Calculated properties

[r2SCAN meta-GGA] PdPtGe [P63mc], Al substituting for Ge, 1 in 12: a-axis lattice constant = 4.088 Å, length of lattice vector c = 6.611 Å, average bond length at the dopant site (7 nearest neighbors) = 2.537 Å, volume change per atom = -0.184 %
[HSE06 hybrid DFT] MgMnAu2 intermetallic, (110) thin film, roughly 9 Å in thickness, outermost Mg sites occupied by Cd: calculated band gap = 0.00 eV
[HISS] Nb5Si2P [Fmmm], Zn substituting for Si, 1 in 8: DOS within ~0.4 eV of EF = 0.348 states/eV per atom
[HSEsol] lanthanum iron copper silicide (La3Fe2Cu2Si4) [Immm, orthorhombic], neutral vacant iron site (Va_Fe), 33-atom simulation cell: DOS within ~0.4 eV of EF = 0.506 states/eV per atom
[DFT-LDA] Ti2Ni2Al intermetallic [P4/mbm, tetragonal], silver dopant on a nickel site (Ag_Ni), 1 in every 12 substituted (remark: doubtful: it includes the strain energy of another functional's geometry): energy of substitution = 1.35 eV
[BLYP] silver telluride (Ag3Te2) [P-421m, tetragonal]: DOS within ~0.2 eV of EF = 0.798 states/eV per atom
[PET-OMAD-S (machine-learned potential)] Ti5WGe2Si2 [Cmmm, orthorhombic], (100) facet, 5.3 Å thick film: surface energy = 2.02 J m⁻²
[PET-OMAD-S (machine-learned potential)] Mg2IrZn2 intermetallic [C2/c, monoclinic], (001) facet, 13.2 Å thick film: surface energy = 1.31 J m⁻²
[r2SCAN meta-GGA] Li3PTe4 [Pmn21, orthorhombic]: hole effective mass (harmonic mean over directions) = 0.924 m_0, Hill shear modulus = 7.80 GPa, E_VRH = 20.82 GPa, maximum zone-centre phonon frequency ω_max of the modelled cell = 372.4 cm^-1, ν_VRH = 0.335, polycrystalline longitudinal sound velocity = 2.839 km s⁻¹
[r2SCAN+rVV10] tungsten molybdenum sulfide (W2Mo3S10) [Cm, monoclinic]: hole effective mass (harmonic mean over directions) = 0.702 m_0
[MACE-MPA-0 (machine-learned potential)] vanadium molybdenum carbide (VMoC) [P3m1, trigonal]: formation energy = -0.31 eV atom⁻¹
[SOGGA] Mn2Au9Ag intermetallic [P4/mmm, tetragonal], neutral hydrogen interstitial defect (H_i), 24-atom simulation cell (remark: not the ground state): DOS within ~0.4 eV of EF = 0.431 states/eV per atom, spin polarization ratio near the Fermi energy = -35.99 %, total spin moment ms of the cell = 17.88 μ_B, maximum local spin moment = 4.108 μ_B
[HSE06 hybrid DFT] MgCN2 [I-42d, tetragonal], (110) facet, 15.8 Å thick film (remark: doubtful: the cells may differ in a second way, such as a distortion that only some of them made, so their differences needn't come from the stated change): ⟨dNN⟩ = 1.414 Å, film thickness t from the outermost nuclear positions = 13.26 Å
[DFT-LDA] BaCo2B2 [I4/mmm]: DOS within ~0.2 eV of EF = 0.380 states/eV per atom
[BEEF-vdW] Pb8Se5Te3 [R-3m, rhombohedral], lithium dopant on a lead site (Li_Pb) (site 2 of 4), 4.17% Li substitution: calculated maximum bandgap in the neighbourhood of the Fermi energy = 0.802 eV, calculated HOMO-LUMO energy gap ΔEHL = 0.000 eV
[DFT (PBEsol)] Ru2CoAl2 intermetallic [I4/mmm, tetragonal]: formation energy = -0.21 eV atom⁻¹
[HISS] sodium magnesium tin selenide (Na2MgSnSe4) [I-4, tetragonal], (100) facet, 6.9 Å thick film: calculated minimum direct band gap = 3.149 eV
[DFT (PBEsol)] Al4PAsSb2 [Cm, monoclinic]: electron effective mass = 0.34 m_0
[DFT (PBEsol)] Ag2SiTe3 [Cmc21, orthorhombic]: V/N = 29.4 Å^3/atom
[vdW-DF-cx] ruthenium nickel silicide (RuNi3Si4) [R3, rhombohedral], bismuth dopant on a silicon site (Bi_Si) (next to 6 Ni, 1 Ru and 6 Si), 1 in every 16 substituted: DOS within ~0.4 eV of EF = 0.346 states/eV per atom
[HSE06 hybrid DFT] KScSe2 [R-3m], (11-20) surface, 7.9 Å film: calculated band gap = 2.80 eV
[DFT (PBEsol)] titanium ruthenium carbide (Ti5Ru2C3) [R-3m, rhombohedral], neutral vacant ruthenium site (Va_Ru), 40-atom simulation cell: DOS within ~0.4 eV of EF = 0.524 states/eV per atom
[r2SCAN meta-GGA] Mg3BN3 [P4/mmm, tetragonal], (110) facet, 4.4 Å thick film: electron affinity (EA) = 2.93 eV
[r2SCAN meta-GGA] θ-Al2O3 [C2/m], W substituting for Al (4-fold site), 1 in 12: total spin moment ms of the cell = 3 μ_B